Calculated properties

formula; symmetry; case; theory; remark; result; expt.
monoclinic Sr₂Bi₂O₅; P2₁/c; using the Ba₂Bi₂O₅ cell parameters; GGA-PBE; doubtful; hole mass (harmonic mean over directions) 1.499 m_e; -
trigonal Sc₂Ge₂Te₅; P-3m1; uniaxial [11-20] strain of +1%, laterally clamped; rev-vdW-DF2; doubtful; hole mass (harmonic mean over directions) 0.657 m_e; -
trigonal YInAlN₃; P3m1; -3% biaxial strain parallel to (0001), zero out-of-plane strain; WC; -; hole mass (harmonic mean over directions) 0.703 m_e; -
monoclinic HfMoO₅; Pm; +3% [100] uniaxial strain; DFT-LDA; -; hole mass (harmonic mean over directions) 1.955 m_e; -
Al2TaNbN4O2; P1; -; GGA-PBE; -; hole mass (harmonic mean over directions) 2.173 m_e; -
trigonal Te; P3₁21; +1% biaxial strain parallel to (0001), zero out-of-plane strain; GGA-PBE; doubtful: the gap is so narrow that the bands may be inverted; hole mass (harmonic mean over directions) 0.120 m_e; unstrained Te (P3121): hole mass 0.19 m_e
monoclinic ZrGe₃O₈; P2/m; -; GGA-PBE; -; hole mass (harmonic mean over directions) 1.628 m_e; -
monoclinic ScCu₂InO₄; C2/m; ε_biax = -1.5% in the (010) plane; DFT-LDA; doubtful; hole mass (harmonic mean over directions) 1.771 m_e; -
monoclinic ordered Mg₀.₅Zn₀.₅SiO₃; C2/c; -; rSCAN; doubtful; hole mass (harmonic mean over directions) 4.920 m_e; -
monoclinic HgP₂; P2₁/c; -; PBE+D3; doubtful: the gap is so narrow that the bands may be inverted; hole mass (harmonic mean over directions) 0.195 m_e; -
trigonal ordered Na₀.₅Li₀.₅O; P3m1; -; r²SCAN; -; hole mass (harmonic mean over directions) 2.485 m_e; -
WMoSe2Te2; P-6m2; +2.25% uniaxial strain along [1-100]; optB88-vdW; -; "hole mass (harmonic mean over directions) 0.833 m_e; energy relative to the unstrained cell 4.737 meV/atom; uniaxial stress, positive in tension 2.821 GPa"; -
SnSe; -; ultrathin sheet, strained -1% along both in-plane axes; GGA-PBEsol; doubtful; hole mass (harmonic mean over directions) 0.078 m_e; -
orthorhombic InGaAlN₃; Imm2; -; PBEsol+D3(BJ); -; hole mass (harmonic mean over directions) 0.376 m_e; -
trigonal ordered In₀.₂₅Ga₀.₇₅Te₀.₃₇₅Se₀.₆₂₅; P3m1; at 1 gigapascals; DFT-LDA; doubtful: the gap is so narrow that the bands may be inverted; hole mass (harmonic mean over directions) 0.096 m_e; -
AsI3; R-3; +1.6% uniaxial strain along [1-100]; rev-vdW-DF2; doubtful; hole mass (harmonic mean over directions) 0.987 m_e; -